Computed values

At the r2SCAN+rVV10 level, melt-quenched amorphous TiO₂-Nb₂O₅-Ta₂O₅-HfO₂ (26.7 mol% HfO₂, 17.3 mol% Nb₂O₅ and 16 mol% Ta₂O₅, balance TiO₂) (remark: a learned potential made the glass) shows an optical dielectric constant of 4.65 and a static relative permittivity of 21.8.